At the LAK on r2SCAN geometries level, an In atom (bonded to 4 O and 1 H; to 5 O without the defect; 1.90 Å from the defect) at an O vacancy holding two H (charge +2; as one H on metal and a hydroxyl; the missing O was bonded to 1 In and 3 Zn; nearest metals Zn at 2.0 Å, Zn at 2.0 Å, In at 2.1 Å, Zn at 2.4 Å and Zn at 3.6 Å) in amorphous 1:1:2 indium-gallium-zinc oxide (remark: such values missed their lab check, which had only other elements; a learned potential made the glass) shows a quadrupole coupling constant C_Q of ¹¹⁵In of 192 MHz. At the DFT-r2SCAN level, an In atom (bonded to 5 O and 1 H; to 6 O without the defect; 2.33 Å from the defect) at an O vacancy holding one H (charge -1; as H on metal; the missing O was bonded to 3 In and 1 Zn; nearest metals Zn at 1.6 Å, In at 1.9 Å, In at 2.4 Å, In at 2.4 Å and Ga at 3.5 Å) in amorphous InGaZnO4 (remark: such values missed their lab check, which had only other elements; a learned potential made the glass; metals trap two of the electrons, and in HSE06 such forms are almost never as stable as charge +1) shows a quadrupole coupling constant C_Q of ¹¹⁵In of -184 MHz and a quadrupolar asymmetry of 0.54. According to LAK on r2SCAN geometries, an In atom (bonded to 5 O; to 6 O without the defect; 2.47 Å from the defect) at an O vacancy holding two H (charge +2; as one H on metal and a hydroxyl; the missing O was bonded to 4 In; nearest metals In at 2.0 Å, In at 2.2 Å, In at 2.3 Å, In at 2.5 Å and Ga at 3.5 Å) in amorphous In-Ga-Zn oxide (In:Ga:Zn = 3:1:2) (remark: such values missed their lab check, which had only other elements; a learned potential made the glass; includes a lasting rearrangement of the glass) has a quadrupole coupling constant C_Q of ¹¹⁵In of 175 MHz. At the LAK on r2SCAN geometries level, an In atom (bonded to 6 O at 2.02 to 2.49 Å) in amorphous 10:1:1 indium-gallium-zinc oxide (sample 1, generated by quenching, no defect introduced) (remark: such values missed their lab check, which had only other elements; a learned potential made the glass) shows a quadrupole coupling constant C_Q of ¹¹⁵In of -350 MHz. According to HSE06 on r2SCAN geometries, an In atom (neighbours O at 2.10, 2.13, 2.13, 2.17 and 2.19 Å; nearest metal Ga at 2.98 Å; 2.29 Å from the defect) at an O vacancy (charge +2; the missing O was bonded to 1 In, 1 Ga and 1 Zn; nearest metals In at 2.3 Å, Zn at 2.5 Å, Ga at 2.7 Å, In at 3.4 Å and In at 3.5 Å) in amorphous 1:1:4 indium-gallium-zinc oxide (remark: such values missed their lab check, which had only other elements; a learned potential made the glass) has a quadrupole coupling constant C_Q of ¹¹⁵In of 329 MHz and a quadrupolar asymmetry of 0.12. According to HSE06 on r2SCAN geometries, an In atom (bonded to 5 O; 3.94 Å from the defect) at an O vacancy holding two H (charge +2; as one H on metal and a hydroxyl; the missing O was bonded to 4 In; nearest metals In at 2.0 Å, In at 2.1 Å, In at 2.4 Å, In at 2.6 Å and In at 3.5 Å) in In-Zn-O in the amorphous phase (In:Zn at. ratio 1:1) (remark: such values missed their lab check, which had only other elements; a learned potential made the glass) has a quadrupole coupling constant C_Q of ¹¹⁵In of -411 MHz. According to r2SCAN with semicore states, an In atom (bonded to 6 O at 2.10 to 2.31 Å) in amorphous In-Ga-Zn oxide (In:Ga:Zn = 5:1:3) (defect-free, quenched sample 2) (remark: such values missed their lab check, which had only other elements; a learned potential made the glass) has a quadrupole coupling constant C_Q of ¹¹⁵In of -105 MHz. According to HSE06 on r2SCAN geometries, an In atom (bonded to 5 O at 2.08 to 2.33 Å) in amorphous In-Ga-Zn oxide (In:Ga:Zn = 5:1:6) (defect-free, quenched sample 3) (remark: such values missed their lab check, which had only other elements; a learned potential made the glass) has a quadrupole coupling constant C_Q of ¹¹⁵In of -222 MHz. At the DFT-r2SCAN level, an In atom (with a share of the trapped electrons; neighbours O at 2.20, 2.21, 2.30, 2.31 and 2.33 Å; nearest metal In at 2.85 Å; 4.74 Å from the defect) at interstitial H (charge -1; as a hydroxyl; nearest metals Zn at 2.6 Å, Ga at 2.6 Å, In at 2.8 Å, Ga at 2.9 Å and Zn at 3.3 Å) in amorphous 3:2:1 indium-gallium-zinc oxide (remark: such values missed their lab check, which had only other elements; a learned potential made the glass; metals trap two of the electrons, and in HSE06 such forms are almost never as stable as charge +1; includes a lasting rearrangement of the glass) shows a quadrupole coupling constant C_Q of ¹¹⁵In of 208 MHz and a quadrupolar asymmetry of 0.54. According to DFT-r2SCAN, an In atom (bonded to 5 O; 3.57 Å from the defect) at an O vacancy holding one H (charge +1; as H on metal; the missing O was bonded to 3 In; nearest metals In at 2.0 Å, In at 2.1 Å, In at 2.2 Å, In at 3.7 Å and In at 3.7 Å) in amorphous In-Ga oxide (In:Ga = 3:1) (remark: such values missed their lab check, which had only other elements; a learned potential made the glass) has a quadrupole coupling constant C_Q of ¹¹⁵In of -267 MHz and a quadrupolar asymmetry of 0.15. According to HSE06 on r2SCAN geometries, an In atom (bonded to 6 O; 3.89 Å from the defect) at interstitial H (charge -1; as a hydroxyl; nearest metals In at 2.9 Å, In at 2.9 Å, In at 2.9 Å, In at 3.0 Å and In at 3.0 Å) in amorphous In2O3 (remark: such values missed their lab check, which had only other elements; a learned potential made the glass; it may ionize in a larger cell; metals trap two of the electrons, and in HSE06 such forms are almost never as stable as charge +1; includes a lasting rearrangement of the glass; the sign means little, as η is near 1) has a quadrupole coupling constant C_Q of ¹¹⁵In of -290 MHz. According to LAK on r2SCAN geometries, an In atom (bonded to 5 O; 3.63 Å from the defect) at an O vacancy holding two H (charge +2; as one H on metal and a hydroxyl; the missing O was bonded to 2 In and 2 Zn; nearest metals In at 2.0 Å, Zn at 2.2 Å, In at 2.4 Å, Zn at 2.7 Å and Zn at 3.1 Å) in amorphous In-Ga-Zn oxide (In:Ga:Zn = 3:1:1) (remark: such values missed their lab check, which had only other elements; a learned potential made the glass) has a quadrupole coupling constant C_Q of ¹¹⁵In of -157 MHz.